Mo₂TaNbO₈ (space group Cmm2) was studied in r²SCAN (remark: doubtful: it includes the strain energy of another functional's geometry), where its mixing energy relative to MoTaO₄ and MoNbO₄ in the P4̄21m structure equals -1.306 meV per atom.